First-principles data

Calculations on CaGa₄O₇ (space group No. 15) ([100], [010] shear strain component = +1.5%) with GFN1-xTB (tight binding) yield a strain energy per atom of 0.221 meV per atom and a shear stress of 0.358 GPa.